Task: estimate the r²SCAN result for the coincidence interface of Cu(111) with bcc Ta(110) (14:10 lattice match, 10.2° rotation, strains of 3.1% and -2.7% in Ta) (remark: an idealized interface).
Answer: shortest Cu-Ta distance across the interface 2.53 Å